Relaxed structures from a DFT study of the reaction Ni(CH2CHCH2)(Cp)* → Ni(cyclo[CCHCHCHCH])(CH2CHCH2)* + H* on Ni-terminated δ-Ni2Si(100) (axes b < a < c) precovered with 3.8 Cl per nm²

They can include metastable forms and reference structures, such as a clean host or a free molecule. Learned potentials proposed many of the starting structures, and made any amorphous part.

A slab (Cl4Ni48Si24), relaxed in rev-vdW-DF2 with the first 32 atoms held:
76
Lattice="10.2355 0 0 -0.551 10.2207 0 0 0 25" pbc="T T F"
Ni 0.311 1.679 6
Ni 7.85 4.234 6
Ni 5.154 6.789 6
Ni 2.457 9.344 6
Ni 4.737 0.949 6.646
Ni 2.041 3.504 6.646
Ni 9.58 6.059 6.646
Ni 6.883 8.614 6.646
Si 9.008 0.055 6.872
Si 6.311 2.61 6.872
Si 3.615 5.165 6.872
Si 0.918 7.72 6.872
Si 2.542 1.332 7.232
Si -0.155 3.887 7.232
Si 7.384 6.443 7.232
Si 4.687 8.998 7.232
Ni 8.507 2.226 7.459
Ni 5.81 4.782 7.459
Ni 3.114 7.337 7.459
Ni 0.417 9.892 7.459
Ni 6.777 0.401 8.104
Ni 4.081 2.956 8.104
Ni 1.384 5.511 8.104
Ni 8.923 8.067 8.104
Ni 0.762 2.154 8.508
Ni 8.3 4.709 8.508
Ni 5.604 7.264 8.508
Ni 2.907 9.819 8.508
Ni 9.268 0.329 9.154
Ni 6.571 2.884 9.154
Ni 3.874 5.439 9.154
Ni 1.178 7.994 9.154
Si 2.293 3.762 9.272
Si 4.998 1.214 9.361
Si 9.834 6.333 9.362
Si 7.138 8.892 9.354
Si 8.728 2.466 9.795
Si 6.069 5.022 9.777
Si 3.351 7.594 9.773
Si 0.638 10.138 9.787
Ni 2.773 1.575 9.922
Ni 0.091 4.146 9.894
Ni 7.63 6.698 9.93
Ni 4.93 9.257 9.927
Ni 4.533 3.343 10.546
Ni 7.192 0.882 10.575
Ni 1.807 5.998 10.604
Ni 9.333 8.536 10.554
Ni 0.344 1.75 10.999
Ni 7.979 4.298 11.019
Ni 5.161 6.834 11.032
Ni 2.469 9.352 11.019
Ni 2.014 3.48 11.497
Ni 4.645 0.93 11.62
Ni 9.666 5.987 11.646
Ni 6.838 8.552 11.584
Si 3.659 5.155 11.841
Si 0.864 7.691 12.064
Ni 5.864 4.74 12.168
Si 8.325 10.182 12.189
Si 2.513 1.343 12.294
Ni 8.433 2.182 12.297
Si 6.176 2.501 12.292
Si -0.109 3.848 12.281
Si 7.435 6.395 12.268
Si 4.651 8.988 12.253
Ni 0.329 9.872 12.258
Ni 3.111 7.319 12.396
Ni 6.702 0.329 12.915
Ni 3.979 3.08 12.941
Ni 8.895 8.012 12.889
Ni 1.638 5.277 13.112
Cl 1.763 0.511 14.215
Cl 9.373 3.111 14.235
Cl 2.081 7.147 14.409
Cl 2.754 3.877 14.624
